DFT results

| Crystal | Symmetry | Case | Theory | Remark | Result |
|---|---|---|---|---|---|
| monoclinic TaMoC | #12 | silicon in an interstitial position (Si_i) | r²SCAN | with the framework broken | binding energy of an extra silicon atom to the host lattice -3.55 eV |
| trigonal Bi4SnTe7 | #164 | - | HSE06+D3 | - | calculated band gap 0.59 eV |
| rhombohedral SmAgO2 | #166 | - | r²SCAN | - | average volume per atom 17.8 Å³ per atom |
| Al31RuO48 | R3 | - | r²SCAN | - | average volume per atom 8.6 Å³ per atom |
| triclinic Tl2(IO3)3 | #2 | - | HSE06 | - | calculated band gap 2.96 eV |
| monoclinic La2Bi4O9 | #14 | - | r²SCAN | - | static relative permittivity 30.7 |
| tetragonal Ta6NbW3 | #123 | (105)-oriented surface | r²SCAN | - | specific surface energy 2.81 J m-2 |
| orthorhombic BaAg2GeTe4 | #23 | - | HSE06 with spin-orbit coupling where it matters, averaged at 300 K, over all directions | - | ⟨m_h*⟩ (HSE06) 0.41 m_0 |
| rhombohedral HgInPSe | #160 | - | HSE06+D3 | - | net magnetization 0.00 μB/atom |
| orthorhombic BaCuScS3 | #63 | neutral copper-site vacancy (V_Cu), Cu-rich | r²SCAN | - | E_f 0.93 eV |
| tetragonal VAgAl | #129 | - | r²SCAN | - | K_0 132 GPa |
| monoclinic ZnBe2Te3 | #9 | - | r²SCAN | - | smallest principal value of the conduction-band effective mass tensor 0.27 m_0; effective electron mass m_n* in the direction of largest mass 1.48 m_0; CB to CB+1 separation ΔE at the CBM k-point 0.45 eV; minimum energy separation to the next conduction band for states near the CBM 0.20 eV; abs(E_c↑ − E_c↓) 0.00 eV; effective hole mass m_h* along the direction of smallest mass 0.37 m_0 |
| monoclinic NaInW2O8 (sodium indium tungstate) | #13 | - | r²SCAN+rVV10 | - | Wulff shape elongation 1.33; Wulff shape flatness 1.13; surface area fraction of the dominant form on the equilibrium crystal shape 20 %; average surface energy of the equilibrium crystal shape 0.81 J m-2; formation energy ΔE_f for a 5 nm crystallite -2.221 eV/atom; sphericity of the equilibrium crystal shape 0.92 |
| monoclinic Cd2PCl2 | #14 | - | derived from a search for surface states (r²SCAN+rVV10) | may differ on a face or cut of like energy | fraction of the bulk semilocal band gap retained at the surface 86 % |
| K2Pb2Te3 | Pnma | - | r²SCAN+rVV10 | - | average volume per atom 37.6 Å³ per atom |
| Sc4SeS2 | Cmcm | - | r²SCAN | - | calculated band gap 0.00 eV |